Formula	Space group	Case	Method	Remark	Defect formation enthalpy ΔHf [eV]
As5 Ga1 In7 Sb3	No. 160	neutral V_{Sb} (site 1 of 3), 48-atom supercell, referenced to the pure elements	DFT (PBEsol)	doubtful: it relaxed to a cell whose proportions differ from the given one's by over 8%	1.63
B5 H3 O11 Sr2	No. 5	neutral V_{B} (site 1 of 3), 42-atom supercell, referenced to the pure elements	r2SCAN meta-GGA	-	10.98
Hf7TiC8 (hafnium titanium carbide)	No. 123	neutral V_{Hf} (site 4 of 4), 32-atom supercell, referenced to the pure elements	MACE-MPA-0 (machine-learned potential)	-	8.23
As3 Ga6 In1 Sb4	No. 44	neutral V_{Ga} (site 4 of 6), 28-atom supercell, referenced to the pure elements	r2SCAN+SOC	doubtful: it includes the strain energy of another functional's geometry	3.45
BaGa2Ge2 (barium gallium germanide)	No. 63	neutral V_{Ba}, 30-atom supercell, referenced to the pure elements	r2SCAN meta-GGA	-	3.05
intermetallic ZrTa2Ir2Ga2	No. 166	neutral V_{Ir}, 28-atom supercell, referenced to the pure elements	HSE06 hybrid DFT	doubtful: it includes the strain energy of another functional's geometry	5.46
Sc2S	P63mc	neutral Sc vacancy (site 2 of 2), 24-atom cell, Sc-rich	vdW-DF3-opt1	doubtful: it includes the strain energy of another functional's geometry	2.33
intermetallic HfZrNi4	No. 216	neutral V_{Zr}, 24-atom supercell, referenced to the pure elements	HSE06 hybrid DFT	doubtful: it includes the strain energy of another functional's geometry	0.18